Simulation summary

CuCsSiS₃ (C222₁, No. 20) / r²SCAN+rVV10 / density 3.42 g/cm³ / energy above competing phases 62 meV/atom / cohesive energy 4.07 eV/atom
Al₄In₆Cd₅S₂₀ (I4̄, No. 82) / r²SCAN+rVV10 / energy of formation -0.92 eV per atom
Sn₂CaSrO₆ (Pmc2₁, No. 26) / r²SCAN+U, scaled to measurement / energy of Mn²⁺'s emission from r2SCAN+U 2.01 eV
Pt₅PaSi (P4/mmm, No. 123), neutral V_Pt center / r²SCAN with the RPA's correction / energy of a vacancy of Pt with the RPA's correction 1.72 eV
MnGd₆O₁₂ (R3̄, No. 148) / r2SCAN meta-GGA / net moment 2.26 μB per atom
Zr5Pb2B8 (P3m1) / r2SCAN meta-GGA / elongation of the equilibrium shape 1 / flatness of the equilibrium shape 1.99 / share of the equilibrium shape on its main form of face 44 % / mean surface energy of the equilibrium shape 1.62 J/m² / formation energy of a 5 nm particle -0.543 eV per atom / sphericity of the equilibrium shape 0.86
Ti3Te2O12 (P321) / r2SCAN meta-GGA / energy of formation -2.17 eV per atom
MgLi₂GeSe₄(101) surface (I4̄2m, No. 121) / r²SCAN+rVV10 / surface energy 0.56 J/m²
Nb₂Sn₂O₇ (C2, No. 5) / r2SCAN meta-GGA / calculated band gap 1.28 eV [experimental value: Nb2Sn2O7 (pyrochlore, Fd-3m): band gap 2.4 eV]
Na₁₆Ce₉O₂₇ (Cm, No. 8) / r2SCAN meta-GGA / density 4.58 g/cm³ / cohesive energy 5.13 eV/atom
KTiRu2O6 (Cmcm) / r2SCAN meta-GGA / calculated band gap 0.00 eV
Ir₂ScCa₄ICl (I4/mcm, No. 140) / r2SCAN meta-GGA / density 5.39 g/cm³ / energy above competing phases 123 meV/atom / cohesive energy 4.28 eV/atom / states at Fermi level 0.42 per eV per atom
Sn2Ta2O7 (Fd-3m) / r2SCAN meta-GGA / density 7.87 g/cm³ / energy above competing phases 137 meV/atom / cohesive energy 6.21 eV/atom [experimental value: density 8.33 g/cm³ (sukulaite, synthetic)]
NiCu6Zn8 (Pm-3m) / r2SCAN meta-GGA / calculated band gap 0.00 eV
β-hafnium nitride bromide / r2SCAN meta-GGA / bulk modulus 40 GPa
SnAu₄Co₄Mn₅ (Cmmm, No. 65) / r2SCAN meta-GGA / volume 14.4 Å³ per atom
Ag3TaTe2Se2 (F-43m), (100) surface / r²SCAN+rVV10 (remark: may be polar) / surface energy 0.51 J/m²
GdLi₂SiO₃N (Cm, No. 8) / HSE06 hybrid DFT / calculated band gap 5.28 eV
InTi₂O (P3̄m1, No. 164) / r2SCAN meta-GGA / volume 14.7 Å³ per atom
Ta₂YO₅N (Pnma, No. 62) / r2SCAN meta-GGA / shear modulus 98 GPa / Young's modulus 252 GPa
Mo₂Ag₆O₉ (R3̄m, No. 166) / r2SCAN meta-GGA / bulk modulus 67 GPa
Nb₁₅Ta₃BiSb₁₀Te₃₁ (P3m1, No. 156) / r²SCAN+rVV10 / bulk modulus 102 GPa
Bi₅TlB₁₀O₂₄ (Pc, No. 7) / HSE06+D3 / net moment 0.00 μB per atom
Nb₂CrSiO₁₀ (P4̄, No. 81) / HSE06 hybrid DFT / calculated least direct gap 2.44 eV / calculated band gap with spin-orbit coupling 2.06 eV
Au₂CoFe₆ (I4/mmm, No. 139) / r2SCAN meta-GGA / energy of formation -0.04 eV per atom
Mo₄TaTi(102) surface (P4/mmm, No. 123) / r2SCAN meta-GGA / work function 4.26 eV
PbCd3Ti4O12 (R-3) / r2SCAN meta-GGA / bulk modulus 55 GPa
Fe₉O₁₄ (P2₁/c, No. 14) / r²SCAN+U / energy of formation -1.62 eV per atom
AlFe₄B₆ (Cmmm, No. 65) / r2SCAN meta-GGA / energy of formation -0.12 eV per atom
N₃H₁₂RbSn₄Cl₁₂ (P1, No. 1) / r²SCAN+rVV10 / density 2.71 g/cm³ / energy above competing phases 17 meV/atom / cohesive energy 3.27 eV/atom
TlGa2(BO3)3 (P-62c) / DD-r²SCANH with spin-orbit coupling / calculated band gap 4.93 eV
Os₃Nd₂SrSi₉ (Fmm2, No. 42) / r2SCAN meta-GGA / shear modulus 60 GPa / Young's modulus 155 GPa